Computed values

DFT-HSE06 gives a technetium interstitial defect in c-Si (charge -1, spin 1, about Td symmetry, nucleus: Si with 4 Si at 2.35 to 2.38 Å and 1 Tc at 2.72 Å, 2.72 Å from the atom with the most spin, mean of 6 alike) (remark: sensitive to the k-mesh; the isotropic part lacks core polarization) a ²⁹Si isotropic hyperfine coupling constant of 12.7 MHz and an axial component b of the ²⁹Si hyperfine tensor (A∥ = a + 2b) of -0.60 MHz.
DFT-HSE06 gives a boron interstitial defect in zinc blende SiGe (an ordered alloy, charge 0, spin 1/2, about Cs symmetry, nucleus: Si with 4 Ge at 2.37 to 2.40 Å, 5.5 Å from the atom with the most spin, mean of 2 alike) (remark: this charge is never the stable one; the isotropic part lacks core polarization) a ²⁹Si isotropic hyperfine coupling constant of -20.8 MHz and an axial component b of the ²⁹Si hyperfine tensor (A∥ = a + 2b) of -1.40 MHz.
r²SCAN on HSE06 geometries predicts that substitutional iron on the silicon site in beta-Si<sub>3</sub>N<sub>4</sub> (charge 0, spin 2, about Cs symmetry, nucleus: Si with 4 N at 1.73 Å, 3.05 Å from the atom with the most spin) (remark: the ground state is unsure; the isotropic part lacks core polarization) has a ²⁹Si isotropic hyperfine coupling constant of -3.45 MHz and an axial component b of the ²⁹Si hyperfine tensor (A∥ = a + 2b) of -0.61 MHz.
PBEsol on HSE06 geometries predicts that substitutional copper on the silicon site in 4H-SiC (P6<sub>3</sub>mc) (4H polytype, charge -1, spin 1, on the hexagonal site of Si, about C3v symmetry, nucleus: Si with 4 C at 1.85 to 1.90 Å, 3.06 Å from the atom with the most spin, mean of 6 alike) (remark: not fully relaxed; the isotropic part lacks core polarization) has a ²⁹Si isotropic hyperfine coupling constant of 1.91 MHz and an axial component b of the ²⁹Si hyperfine tensor (A∥ = a + 2b) of -0.69 MHz.